Simulation summary

noncrystalline SiO$_2$ surface with 4.1 OH per 100 Å², etch step (*O)3Si(OH) + HCOOH(g) → (*O)2Si(OCHO)(OH) + *OH (HCOOH breaking the Si-O back bond), at the Si that starts bonded to O at 1.59, O at 1.62, O at 1.64 and O at 1.65 Å, whose 1.62 Å bond breaks, 1.45 nm² cell by transition-state theory on HSE06-D3(BJ)//r2SCAN+rVV10 with a ωB97M-V cluster correction (remark: r2SCAN+rVV10 missed its lab check on barriers; one patch of a glass that a learned potential made; one site of one small amorphous model; the saddle may be that of another motion; the surface is metastable, as it has a lower form) → log10 of the rate of crossing the barrier in s⁻¹ (from the gas at 1 Torr, per free site, 250 °C) -4.7, log10 of the rate of crossing the barrier in s⁻¹ (from the gas at 1 Torr, per free site, 600 °C) -2.2, log10 of the rate constant of crossing the barrier in s⁻¹ (from the adsorbed state, 25 °C) -11.5, log10 of the rate constant of crossing the barrier in s⁻¹ (from the adsorbed state, 250 °C) -1.3, log10 of the rate constant of crossing the barrier in s⁻¹ (from the adsorbed state, 600 °C) 4.2
strained Si(001)-2x1:Cl (−3.0% in-plane, negative for compression), reaction H2(g) + Cl* → H* + HCl(g) (exchange with a surface group; the two bonds swap partners) at a surface Si atom, 2.22 nm² cell by transition-state theory on HSE06-D3(BJ)//r2SCAN+rVV10 (remark: not checked against measurements) → log10 of the rate of crossing the barrier in s⁻¹ (from the gas at 1 Torr, per free site, 400 °C) -11.7, log10 of the rate of crossing the barrier in s⁻¹ (from the gas at 1 Torr, per free site, 600 °C) -8.1, log10 of the rate of crossing the barrier in s⁻¹ (from the gas at 1 Torr, per free site, 800 °C) -5.8, log10 of the rate of crossing the barrier in s⁻¹ (from the gas at 1 Torr, per free site, 1000 °C) -4.2